DFT results

1. niobium diboride (NbB₂) (I4₁/amd, tetragonal): r²SCAN Bader volume averaged over Nb sites 11.2 Å^3, Bader volume averaged over B sites 8.2 Å^3
2. AgGa₈Zn₆ (R3̄, rhombohedral): r²SCAN Bader volume averaged over Ag sites 19.4 Å^3, Bader volume averaged over Zn sites 15.4 Å^3, Bader volume averaged over Ga sites 17.9 Å^3
3. Mn5CrO8 (C2/m): r²SCAN+U Bader volume averaged over Mn sites 9.5 Å^3, Bader volume averaged over Cr sites 7.8 Å^3, Bader volume averaged over O sites 12.5 Å^3
4. YZr5Zn6 (Immm): r²SCAN Bader volume averaged over Y sites 15.8 Å^3, Bader volume averaged over Zr sites 17.4 Å^3, Bader volume averaged over Zn sites 20.8 Å^3
5. HgLu₃N (Pm3̄m, cubic): r²SCAN Bader volume averaged over Lu sites 15.7 Å^3, Bader volume averaged over Hg sites 38.8 Å^3, Bader volume averaged over N sites 14.0 Å^3
6. C₉H₁₂N₂O₅ (P2₁, monoclinic): r²SCAN+rVV10 Bader volume averaged over C sites 6.2 Å^3, Bader volume averaged over H sites 4.7 Å^3, Bader volume averaged over O sites 16.2 Å^3, Bader volume averaged over N sites 13.0 Å^3
7. K2ZrI6 (R-3): r²SCAN+rVV10 Bader volume averaged over K sites 24.5 Å^3, Bader volume averaged over Zr sites 14.1 Å^3, Bader volume averaged over I sites 51.0 Å^3
8. LaNiRhGaP (P4/nmm): r²SCAN Bader volume averaged over La sites 19.9 Å^3, Bader volume averaged over Ni sites 12.3 Å^3, Bader volume averaged over Rh sites 20.6 Å^3, Bader volume averaged over Ga sites 14.8 Å^3, Bader volume averaged over P sites 17.5 Å^3
9. I₂La₂O₄Si (P1̄, triclinic): r²SCAN+rVV10 Bader volume averaged over La sites 20.0 Å^3, Bader volume averaged over Si sites 2.7 Å^3, Bader volume averaged over O sites 13.8 Å^3, Bader volume averaged over I sites 51.0 Å^3
10. B₄Mn₂Ti (Immm, orthorhombic): r²SCAN Bader volume averaged over Ti sites 7.9 Å^3, Bader volume averaged over Mn sites 9.3 Å^3, Bader volume averaged over B sites 8.2 Å^3
11. In₅Sn₂ (C2/m, monoclinic): r²SCAN Bader volume averaged over In sites 26.1 Å^3, Bader volume averaged over Sn sites 29.0 Å^3
12. In₂Mg₄SrZn (R3̄m, rhombohedral): r²SCAN Bader volume averaged over Sr sites 22.1 Å^3, Bader volume averaged over Mg sites 10.3 Å^3, Bader volume averaged over Zn sites 33.2 Å^3, Bader volume averaged over In sites 49.8 Å^3
13. CSiV₃ (Pnma, orthorhombic): r²SCAN Bader volume averaged over V sites 9.7 Å^3, Bader volume averaged over Si sites 17.3 Å^3, Bader volume averaged over C sites 10.4 Å^3
14. LiAl(SO4)2 (C2/m): r²SCAN Bader volume averaged over Li sites 3.5 Å^3, Bader volume averaged over Al sites 3.2 Å^3, Bader volume averaged over S sites 3.4 Å^3, Bader volume averaged over O sites 14.4 Å^3
15. CH2ClF (P21): r²SCAN+rVV10 Bader volume averaged over C sites 7.4 Å^3, Bader volume averaged over H sites 5.7 Å^3, Bader volume averaged over Cl sites 28.9 Å^3, Bader volume averaged over F sites 15.0 Å^3
16. L12 IrMn₃ (Pm3̄m, cubic): r²SCAN Bader volume averaged over Mn sites 11.5 Å^3, Bader volume averaged over Ir sites 21.0 Å^3
17. Lu5Rh3 (P63/mcm): r²SCAN Bader volume averaged over Lu sites 17.0 Å^3, Bader volume averaged over Rh sites 29.0 Å^3
18. Al2Se3 (Cc): r²SCAN+rVV10 Bader volume averaged over Al sites 6.4 Å^3, Bader volume averaged over Se sites 36.9 Å^3
19. N₃NpO₁₁Rb (R3̄c, rhombohedral): r²SCAN+U Bader volume averaged over Rb sites 26.4 Å^3, Bader volume averaged over Np sites 14.5 Å^3, Bader volume averaged over N sites 6.1 Å^3, Bader volume averaged over O sites 16.0 Å^3
20. LiMoO₇P₂ (P2₁, monoclinic): r²SCAN+U Bader volume averaged over Li sites 3.5 Å^3, Bader volume averaged over Mo sites 12.8 Å^3, Bader volume averaged over P sites 2.8 Å^3, Bader volume averaged over O sites 16.3 Å^3
21. CGeMn₂ (P6₃/mmc, hexagonal): r²SCAN Bader volume averaged over Mn sites 9.2 Å^3, Bader volume averaged over Ge sites 16.8 Å^3, Bader volume averaged over C sites 9.6 Å^3
22. CaCu₄O₈Sr₃ (Pmmm, orthorhombic): r²SCAN+U Bader volume averaged over Sr sites 15.1 Å^3, Bader volume averaged over Ca sites 11.8 Å^3, Bader volume averaged over Cu sites 11.8 Å^3, Bader volume averaged over O sites 12.7 Å^3
23. Ir₃RhSn₄Sr₂ (P4̄m2, tetragonal): r²SCAN Bader volume averaged over Sr sites 18.5 Å^3, Bader volume averaged over Rh sites 22.0 Å^3, Bader volume averaged over Ir sites 27.2 Å^3, Bader volume averaged over Sn sites 20.5 Å^3
24. BaBeO₄Si (Cm, monoclinic): r²SCAN Bader volume averaged over Ba sites 24.7 Å^3, Bader volume averaged over Be sites 1.3 Å^3, Bader volume averaged over Si sites 2.8 Å^3, Bader volume averaged over O sites 16.3 Å^3